Calculated properties

[r2SCAN] EuCo2As2 [I4/mmm]: width of hyperbolic range = 0.00 eV, mean interband ε2 from 800 to 2500 nm = 30
[r2SCAN] orthorhombic Al4PdRhSr2 [Amm2]: width of hyperbolic range = 0.00 eV, mean interband ε2 from 800 to 2500 nm = 30
[r2SCAN] tetragonal RuNiBaAs2 [I-4m2]: width of hyperbolic range = 0.00 eV, mean interband ε2 from 800 to 2500 nm = 19
[r2SCAN] tetragonal In5NiMg8 [I-4]: width of hyperbolic range = 0.00 eV, mean interband ε2 from 800 to 2500 nm = 97